Q: What does scalar-relativistic Hartree-Fock give for an isolated pair of neutral Tc and Re atoms (lowest electronic state found, relative to the separate atoms) (remark: not checked against measurements; lacks spin-orbit coupling, which matters here)?
A: The interatomic potential at 1.8 Å is 6.851 eV and the interatomic potential at 2 Å is 4.063 eV.

Q: What does scalar-relativistic PBE0 give for the isolated neutral Lu–Hg diatomic system (lowest state found, E(AB) − E(A) − E(B)) (remark: not checked against measurements)?
A: The interatomic potential at 1.6 Å is 24.86 eV, the interatomic potential at 1.8 Å is 11.66 eV, the interatomic potential at 2 Å is 5.336 eV, the interatomic potential at 2.2 Å is 2.256 eV, the interatomic potential at 2.4 Å is 0.754 eV and the interatomic potential at 2.6 Å is 0.053 eV.

Task: estimate the scalar-relativistic ωB97M-V result for the isolated neutral Re–Ir diatomic system (lowest state found, E(AB) − E(A) − E(B)) (remark: not checked against measurements; lacks spin-orbit coupling, which matters here).
Answer: interatomic potential at 1.1 Å 177.1 eV, interatomic potential at 1.2 Å 106.7 eV, interatomic potential at 1.3 Å 63.59 eV, interatomic potential at 1.4 Å 36.92 eV, interatomic potential at 1.5 Å 20.53 eV and interatomic potential at 1.6 Å 10.59 eV